DFT results

Task: estimate the HISS result for the (110) surface of Mg2STe (space group I-42d) (10.7 Å film).
Answer: IP 6.6 eV

Q: What does r²SCAN give for the orthorhombic Sr3NaSb2H(100) surface (space group Immm) (4.7 Å slab)?
A: The IP is 2.6 eV.

Task: estimate the LDA result for the orthorhombic BaSe3(001) surface (space group Cmcm) (5.8 Å slab).
Answer: IP 5.0 eV

Task: estimate the GAM result for the beta-B2O3(010) surface (space group Cmc2_1) (9.2 Å slab).
Answer: IP 7.8 eV